Calculated properties

Compound  System  Functional  Remark  Result
2H-MoTe2 (P63/mmc) with Re on 4.17% of the Mo sites (5.4×10²⁰ cm⁻³)  bulk layered crystal, periodic array of neutral dopants, at the undoped r2SCAN+rVV10 lattice, a competing form, site symmetry -6m2  r²SCAN+rVV10  not checked against measurements  energy relative to the preferred form with site symmetry mm2 0.10 eV; mean bond distance between the rhenium atom and its first neighbours 2.693 angstrom; deviation of the rhenium position from the ideal site 0.00 angstrom; total moment μ_tot per dopant 0.43 μ_B
Si3Ge in the P-4m2 structure with 1.04% substitution of Si by In (3.8×10²⁰ cm⁻³)  ordered alloy, periodic array of neutral dopants, site beside 2 Si and 2 Ge, at the undoped r2SCAN lattice, a competing form, moved to the site beside 4 Si, site symmetry -42m  r2SCAN  not checked against measurements  energy relative to the preferred form with site symmetry mm2 0.18 eV; mean bond distance between the indium atom and its first neighbours 2.516 angstrom; deviation of the indium position from the ideal site 0.00 angstrom
tin-doped Si3Ge (P-4m2) with [Sn_Si] = 1.5×10²¹ cm⁻³ (4.17% of that sublattice)  ordered alloy, periodic array of neutral dopants, site beside 2 Si and 2 Ge, at the undoped r2SCAN lattice, a competing form, moved to the site beside 4 Si, site symmetry -42m  r2SCAN  not checked against measurements  energy relative to the preferred form with site symmetry mm2 0.09 eV; mean bond distance between the tin atom and its first neighbours 2.531 angstrom; deviation of the tin position from the ideal site 0.00 angstrom
Si3Ge in the P-4m2 structure with 2.08% substitution of Si by As (7.5×10²⁰ cm⁻³)  ordered alloy, periodic array of neutral dopants, site beside 2 Si and 2 Ge, at the undoped r2SCAN lattice, a competing form, moved to the site beside 4 Si, site symmetry -42m  r2SCAN  not checked against measurements  energy relative to the preferred form with site symmetry mm2 0.04 eV; mean bond distance between the arsenic atom and its first neighbours 2.432 angstrom; deviation of the arsenic position from the ideal site 0.00 angstrom